Calculated properties

formula & space group & system & theory & remark & result \\
\hline
amorphous In-Ga-Zn oxide (In:Ga:Zn = 1:1:4) & - & O atom (of a hydroxyl; neighbours Ga at 1.88 Å (which has 4 O), Zn at 2.05 Å (5 O), Zn at 2.24 Å (5 O); H at 1.010 Å; 1.01 Å from the defect) at interstitial H (charge +1; as a hydroxyl; nearest metals Zn at 2.3 Å, Ga at 2.4 Å, Ga at 2.7 Å, Zn at 2.8 Å and Zn at 3.2 Å) & LAK ΔSCF on r2SCAN geometries & a learned potential made the glass; includes a lasting rearrangement of the glass; without the cell's charged background, about 0.2 eV higher per unit of positive charge & O 1s XPS binding energy shift vs. the mean over O atoms in the defect-free film 1.66 eV \\
iron–strontium neutral-atom pair in isolation & - & lowest-lying state found, central collision (b = 0), energy in the centre-of-mass frame & scalar-relativistic MP2 & not checked against measurements; less sure, as one determinant describes the pair poorly; far from CCSD(T), as second order isn't enough & classical turning point at 1 eV 1.911 Å; classical turning point at 3 eV 1.651 Å \\
SiCl3I adsorbed on Si-terminated TaSi2(10-12) & - & - & RPBE//rev-vdW-DF2 & the same calculation in rev-vdW-DF2 missed its lab check & adsorbate binding energy (negative = attractive) 0.26 eV; formation energy relative to HCl(g), SiH4(g), HI(g) and H2(g) -2.35 eV \\
Al3Ru2 & I4/mmm & Co on the Ru site (Co_Ru) & r2SCAN + defect scattering theory & not checked against measurements & Δρ_0,avg/c in the dilute limit 3.38 μΩ cm per at.%; dilute-limit defect resistivity per at.% for current along a 1.50 μΩ cm per at.%; residual resistivity increase per at.% of defects along [001], dilute limit 7.15 μΩ cm per at.% \\
polar orthorhombic (Pca21) HfO2 with Al on 12.5% of the cation sites and compensating vacancies on 3.12% of the O sites & - & (001) film at +2% biaxial strain, one quasi-random Hf28Al4O62 cell, single domain, axis 1 the long one and 3 along the polarization as counted from fluorite & DFT-LDA & not checked against measurements; a more distorted form of the stress-free polar phase is lower & piezoelectric tensor element e33 -2.28 C/m2; piezoelectric tensor element e31 -1.81 C/m2; piezoelectric tensor element e32 -1.18 C/m2; piezoelectric tensor element e15 -0.15 C/m2; piezoelectric tensor element e24 0.54 C/m2 \\
AlN & P63mc & recoiling N atom, wurtzite structure, bonded to 4 Al, 192-atom cell at 0 K, kicked about 3° off [0001], 69° from pointing at a bonded neighbour, on a line that passes 0.2 Å from the Al atom 3.1 Å ahead & r2SCAN molecular dynamics & - & max. PKA displacement (E_PKA = 11.9 eV) 1.51 Å; max. PKA displacement (E_PKA = 14.3 eV) 1.60 Å; max. PKA displacement (E_PKA = 17.2 eV) 1.69 Å; max. PKA displacement (E_PKA = 20.6 eV) 1.79 Å; max. PKA displacement (E_PKA = 24.8 eV) 1.88 Å; max. PKA displacement (E_PKA = 29.7 eV) 1.95 Å \\
hydroxylated α-Al2O3(0001) with 15.3 bridging OH/nm² & - & reaction O-H* + O-WCl4* → (O)2WCl3* + HCl (later ligand exchange; following O-H* + WCl5 → O-WCl4* + HCl; the grafted W is bonded to one O of the surface), 1.37 nm² surface cell & transition-state theory on rev-vdW-DF2//r2SCAN+rVV10 & r2SCAN+rVV10 missed its lab check on barriers & log10 k (k in s⁻¹) at 100 °C 6.6; log10 k (k in s⁻¹) at 200 °C 7.8; log10 k (k in s⁻¹) at 300 °C 8.7; log10 k (k in s⁻¹) at 400 °C 9.2 \\
NaCl-type scandium monosulfide & - & relaxed using the r2SCAN functional & LAK & - & average carrier speed at the Fermi level 7.93 ×10⁵ m/s \\
hydroxylated m-HfO2(-111) slab with 2.3 singly coordinated and 2.3 bridge-bonded OH groups per nm² of surface & - & Cl atom (in Cl3Ti; bonded to Ti, and to Hf of the surface; one of 2 alike) of the adsorbed product of the step O-H* + TiCl4 → O-TiCl3* + HCl, coverage 0.76 × 10¹⁴ cm⁻² & r2SCAN ΔSCF on r2SCAN+rVV10 geometries & its lab check passed, but had no case like this; the product may have lower forms & Cl 2p3/2 core ionization energy (relative to the vacuum level of the surface with no adsorbate, calibrated using one experimental peak) 203.93 eV \\
CH2NC adsorbed on Co/Si-terminated CoSi(100) & - & - & rev-vdW-DF2 & - & adsorbate net charge from Bader charge analysis -0.74 e; adsorption-induced work function change at a coverage of one adsorbate per 1.17 nm² -0.12 eV; highest-frequency harmonic mode of the adsorbate 2973 cm^-1 \\
AlCl3 adsorbed on fluorinated hexagonal La2O3(0001), with 15.0 F per nm² & - & molecular adsorption, coverage 0.83 nm⁻² & r2SCAN+rVV10 & one of several forms of this termination; the surface is metastable, as it has a lower form; a bond of the surface opens & Q_Bader(adsorbate), net 0.16 e; vacuum level shift ΔE_vac due to adsorption 0.95 eV \\
reaction SiF2Br2(g) + e⁻ → SiF2Br⁺(g) + Br⁻(g) + e⁻ & - & - & ωB97M-V//ωB97X-D3(BJ) & not checked against measurements & thermodynamic threshold (T = 0 K) 9.15 eV \\
second transition state in the aqueous cleavage of the Si-O bond of Si(NH2)3-OSiH3 (a cluster model of silicon oxynitride) by HF with H3O⁺ & - & 3 further explicit waters, etchant at 1 mol/L, its parts already together, associative path; at this point: 2 H transfers & B3LYP-D4/C-PCM & - & length of the Si–O bond to the leaving group 1.668 Å; imaginary frequency magnitude 576 cm^-1 \\
α-PbO2-type TiO2 with 2 Y for Ti and 1 O vacancy in 8 formula units & - & lowest arrangement found, stress-free & DFT-LDA & the same calculation in r2SCAN+rVV10 missed its lab check; the α-PbO2-type cell is probably only metastable; the α-PbO2-type cell is partly reconstructed; these methods wrongly put other TiO2 phases below rutile; the α-PbO2-type cell's phonons weren't tested & energy relative to rutile -130.0 meV per formula unit \\
Mo(CO)(N2) + CO⁺ product channel in the gas-phase dissociation of Mo(CO)2(N2)⁺ & - & - & ωB97M-V//ωB97X-D3(BJ) & not checked against measurements; unsure, as CCSD(T) disagrees; a ground state's spin is unsure & 0 K dissociation energy 9.19 eV \\
Al(C2H5)3* + NiCl2* → Al(C2H5)3Cl* + NiCl* step on the (110) surface of NiAl with mixed Al/Ni termination & - & - & harmonic transition-state theory on RPBE//rev-vdW-DF2 & the saddle is only one stage's, and another may be higher; DFT didn't follow the whole path & lg(k_f/s⁻¹) at 200 °C, site-normalised, unit coverages 7.9; lg(k_f/s⁻¹) at 300 °C, site-normalised, unit coverages 9.0; lg(k_f/s⁻¹) at 400 °C, site-normalised, unit coverages 9.8; log10 of the reverse rate constant in s⁻¹ at 300 °C, per site at unit coverages 10.3 \\
wurtzite-type Al0.67Sc0.33N with gallium substituted on 8.33% of the cation sites & - & zero external stress, random alloy modelled by one Al28Sc16Ga4N48 SQS & hybrid DFT (HSE06) & this method missed its lab check & theoretical band gap E_g (counting any defect levels) 4.61 eV \\
fourth transition state in the aqueous cleavage of the Si-N bond of Si(OSiH3)2(NH2)-NHSiH3 (a cluster model of silicon oxynitride) by water (helped by H3PO4) & - & 3 further explicit waters, etchant at 1 mol/L, associative path; at this point: 2 H transfers & ωB97M-V/SMD//B3LYP-D4 & - & Wiberg bond index (WBI) for the Si-N bond to the departing group 0.44; charge of the central Si in Knizia's intrinsic atomic orbital scheme 1.78 e; intrinsic atomic orbital (IAO) charge of the departing nitrogen -0.91 e \\
a-MoO3 surface (4.1 OH nm⁻²) representing the native oxide of molybdenum & - & reaction C3H9OSi* + H2O → C3H10OSi + OH* at a full inhibitor layer of (dimethylamino)trimethylsilane (bound by SiMe3(NMe2) + H* → SiC3H9* + C2H7N; 2.7 per nm²), 10 Pa gas pressure, 1.46 nm² cell & transition-state theory on ωB97M-V//r2SCAN+rVV10 & r2SCAN+rVV10 missed its lab check on layers' densities and losses; one patch of a glass that a learned potential made & Arrhenius activation energy for desorption of the gaseous product at 250 °C 0.69 eV; 250 °C desorption rate constant of the gaseous product, as log10(k/s⁻¹) 12.1 \\
amorphous InGaZnO4 of low density (4.75 g/cm³) & - & Zn atom (bonded to 3 O and 1 H; to 4 O without the defect; 1.97 Å from the defect) at an O vacancy holding two H (charge +2; as one H on metal and a hydroxyl; the missing O was bonded to 1 In and 3 Zn; nearest metals Zn at 1.9 Å, In at 1.9 Å, Zn at 2.0 Å, Zn at 3.1 Å and Zn at 3.2 Å) & HSE06 on r2SCAN geometries & such values missed their lab check; a learned potential made the glass & ⁶⁷Zn quadrupolar coupling constant C_Q -33.9 MHz \\
amorphous Ta2O5 surface bearing 4.7 OH groups per nm² & - & HfCl4 adsorbed on a full inhibitor layer of acetylacetone (enol) (bound by Hacac + OH* → C5H7O2* + H2O; 3.1 per nm²), less one molecule per cell,, 10 Pa gas pressure, 1.27 nm² cell & transition-state theory on r2SCAN+rVV10 & not checked against measurements; one patch of a glass that a learned potential made; the slab has a lower form; with estimated vibrations & log10 θ_eq of the intact molecule at 250 °C, neglecting reactions 0.0 \\
gaseous Mo(OH)3 & - & name: trihydroxomolybdenum & ωB97M-V//ωB97X-D3(BJ) & - & GS spin multiplicity 4 \\
fluorite-type nickel disilicide & - & In on the Ni site (In_Ni) & DFT (PBEsol) & not checked against measurements & elastic dipole P, with P_ij = P δ_ij (positive for expansion of the host) 25.1 eV \\
hydrogen-terminated silicon (110) with one Si-H bond per top-layer atom & - & etch step (*Si)SiF3 + H2O(g) → *SiH + SiF3(OH)(g) (H2O breaking the last Si-Si back bond; once the site has reacted with 2 HF), 1.25 nm² surface cell & HSE06-D3(BJ)//r2SCAN+rVV10 with a CCSD(T) cluster correction & not checked against measurements; may include the relief of strain in an etched pit & energy of reaction for infinitely separated reactants and products -2.30 eV; ΔE (separated reactants → adsorbed products) -2.63 eV; energy required to desorb the volatile reaction product 0.33 eV \\